## D019 Co₃Pt
G0W0@PBEsol results
lifetime of electrons at 2 eV by G0W0 from PBEsol: 2.9 fs
inelastic mean free path of electrons at 2 eV by G0W0 from PBEsol: 2.7 nm
inelastic mean free path of electrons at 5 eV by G0W0 from PBEsol: 1.3 nm
lifetime of holes at 2 eV by G0W0 from PBEsol: 2.6 fs
inelastic mean free path of holes at 2 eV by G0W0 from PBEsol: 0.5 nm
ratio of majority to minority electrons' paths at 2 eV by G0W0 from PBEsol: 8.8